Simulation summary

Task: estimate the r2SCAN+rVV10 result for LiPbLaSe3 in P2_1/m, no. 11.
Answer: average Bader charge of Li 0.87 e, average Bader charge of Pb 0.97 e, average Bader charge of La 1.84 e and average Bader charge of Se -1.23 e

Q: What does r²SCAN give for Li2PbTa2O7 in I4/mmm, no. 139?
A: The main component V_zz of the EFG tensor at Ta is -7.47 ×10²¹ V/m², the η_Q(Ta) is 0.00, the abs(C_Q) for Ta is 572 MHz and the position of the highest-frequency peak in the tantalum NQR spectrum is 123 MHz.

Q: What does r²SCAN give for CuNi4InSe8 in F-43m, no. 216?
A: The In 5p PDOS per atom integrated over occupied states is 1.7, the Se 4p PDOS per atom integrated over occupied states is 4.6 and the occupied Se 4p band center relative to the Fermi level is -3.53 eV.

Task: estimate the r²SCAN result for ZrZnAl in P6_3/mmc, no. 194.
Answer: resistivity–mean free path product along the worst axis 30.5 ×10⁻¹⁶ Ω m²

Task: estimate the r²SCAN result for Cr2PdAu6 in C2/m, no. 12.
Answer: Cr 3d PDOS per atom integrated over occupied states 5.0, occupied Cr 3d band center relative to the Fermi level -1.52 eV, Pd 4d PDOS per atom integrated over occupied states 9.4, occupied Pd 4d band center relative to the Fermi level -2.62 eV, Au 5d PDOS per atom integrated over occupied states 9.7 and occupied Au 5d band center relative to the Fermi level -4.54 eV

Task: estimate the HSE result for SrMgVF6 in P-31c, no. 163.
Answer: calculated min. direct gap 3.57 eV

Task: estimate the r²SCAN result for YAg3Zn in P2_1/m, no. 11.
Answer: C_abs/V of a small sphere in water (400–700 nm) 22 μm²/μm³ and C_abs/V of a small sphere in water (700–1350 nm) 3.0 μm²/μm³

Task: estimate the r2SCAN+U+rVV10 result for CaMn3Br8 in R-3m, no. 166.
Answer: average Bader charge of Ca 1.54 e, average Bader charge of Mn 1.35 e and average Bader charge of Br -0.70 e

Task: estimate the r²SCAN result for Ni4CuAl3 in P4/mmm, no. 123.
Answer: Bader volume averaged over Ni sites 16.0 Å³, Bader volume averaged over Cu sites 11.2 Å³ and Bader volume averaged over Al sites 5.6 Å³

Task: estimate the r²SCAN result for Pd8SnTe2 in Cm, no. 8.
Answer: Bader volume averaged over Pd sites 16.9 Å³, Bader volume averaged over Sn sites 16.5 Å³ and Bader volume averaged over Te sites 19.1 Å³

Q: What does r²SCAN give for La2YSi2 in P4/mbm, no. 127?
A: The main component V_zz of the EFG tensor at La is -16.1 ×10²¹ V/m², the η_Q(La) is 0.85, the abs(C_Q) for La is 80.4 MHz, the position of the highest-frequency peak in the lanthanum NQR spectrum is 15.9 MHz, the main component V_zz of the EFG tensor at Y is 11.9 ×10²¹ V/m² and the η_Q(Y) is 0.00.

Task: estimate the r2SCAN+U result for Ca2Mn2O5 in Pbam, no. 55.
Answer: average Bader charge of Ca 1.60 e, average Bader charge of Mn 1.74 e and average Bader charge of O -1.33 e